Calculated properties

scalar-relativistic ωB97M-V gives an isolated neutral Ga–Lu atom pair (lowest electronic state found, classical scattering, repulsive part of the potential, vs. center-of-mass energy) (remark: not checked against measurements) a momentum-transfer cross section at 100 eV of 4.48 Å², a momentum-transfer cross section at 300 eV of 2.83 Å², a momentum-transfer cross section at 1000 eV of 1.61 Å² and a momentum-transfer cross section at 3000 eV of 0.906 Å².
scalar-relativistic ωB97M-V gives an isolated neutral Fe–La atom pair (lowest electronic state found, classical scattering, repulsive part of the potential, vs. center-of-mass energy) (remark: not checked against measurements) a momentum-transfer cross section at 100 eV of 3.97 Å², a momentum-transfer cross section at 300 eV of 2.64 Å², a momentum-transfer cross section at 1000 eV of 1.51 Å² and a momentum-transfer cross section at 3000 eV of 0.804 Å².
scalar-relativistic CCSD(T) gives an isolated pair of neutral P and Sb atoms (lowest electronic state found, classical scattering by the repulsive part of the potential, by centre-of-mass energy) (remark: not checked against measurements) a momentum-transfer cross section at 100 eV of 4.17 Å², a momentum-transfer cross section at 300 eV of 2.48 Å² and a momentum-transfer cross section at 1000 eV of 1.29 Å².
scalar-relativistic CCSD(T) predicts that an isolated pair of neutral Cs and Au atoms (lowest electronic state found, classical scattering by the repulsive part of the potential, by centre-of-mass energy) (remark: not checked against measurements) has a momentum-transfer cross section at 100 eV of 5.92 Å² and a momentum-transfer cross section at 300 eV of 3.94 Å².